Mo substituting for Ta in half-Heusler TaCoSn (F-43m) (1 in 8) was studied in SOGGA, where its calculated widest gap near the Fermi level equals 0.975 eV and its calculated gap between filled and empty levels equals 0.000 eV. Within HSE06, Zr2Ti3C5 (Immm) is found to have a density of states within about 0.2 eV of the Fermi level of 0.102 states/eV per atom. Within r2SCAN, a (10-10) film of Cu7Zn2 (roughly 12 angstroms thick) is found to have a density of states within about 0.2 eV of the Fermi level of 0.346 states/eV per atom. Within r2SCAN, RhCoNi2Ag2 (P1) (remark: doubtful: it relaxed to a cell whose proportions differ from the given one's by over 8%) is found to have a volume of 14 Å³ per atom. Within HSE06+BSE, PRhSe (P213, cubic) is found to have a median energy of the optical transitions of 3.637 eV. Within PBEsol, PdPt4RhTa6 (I4/mmm, tetragonal) is found to have a volume of 16 Å³ per atom. The (101) face of Au2SiTe4 (I-42m, tetragonal) (5.2-Å-thick slab) was studied in r2SCAN, where its density of states within about 0.2 eV of the Fermi level equals 0.758 states/eV per atom. Within r2SCAN, the (100) face of Fe5Ga (Cmmm, orthorhombic) (7.8-Å-thick slab) is found to have a calculated band gap of 0.0 eV.